First-principles data

monoclinic ZrO2 in P21/c, Ge on Zr's site, charge +1, spin 1/2, about C1 symmetry, nucleus: Zr with 7 O at 2.03 to 2.22 Å, 2.21 Å from the atom with the most spin; PBEsol on HSE06 geometries; ⁹¹Zr quadrupole coupling constant C_Q: -37.0 MHz; Voronoi spin population of the atom: -0.009 electrons